Re adatom on free-standing single-layer 1T-PtSe2 with a V_Pt monovacancy was studied in HSE06+rVV10 on r2SCAN+rVV10 geometries (remark: not checked against measurements; the top is a crossing of two electronic states; a trap on the path costs more to leave; from below, a trap on the path costs more to leave), where its barrier to pass through the sheet from where it lands (from above) equals 0.17 eV and its barrier to pass through the sheet from where it lands (from below) equals 4.52 eV. one Cr atom on free-standing pristine monolayer 1H-WSe2, at 4% biaxial tension was studied in r2SCAN+rVV10 (remark: not checked against measurements; the top is a crossing of two electronic states), where its barrier to pass through the sheet from where it lands equals 0.87 eV and its barrier to pass through the sheet from its deepest site equals 1.02 eV.